Computed values

dried amorphous SiO2, with strained, exposed Si and 1.4 free OH per nm², C atom (in C3H9Si; bonded to 3 H and Si; one of 3 alike) of the adsorbed product of the step O-H* + SiMe3(NMe2) → O-SiMe3* + HNMe2, coverage 0.69 per nm²; r2SCAN on r2SCAN+rVV10 geometries (remark: one small patch, and a learned potential made the glass; the surface is metastable, as it has a lower form; the product may have lower forms); initial-state Bader charge of C (no core hole): -0.77 e; atoms-in-molecules (AIM) charge on C with the core vacancy present and its charge counted: -1.37 e; Bader electrons gained by the adsorbate upon core-hole creation (overestimates the charge transfer): 0.06; highest minus lowest initial-state C 1s core-level shift (CLS) among like atoms: 0.08 eV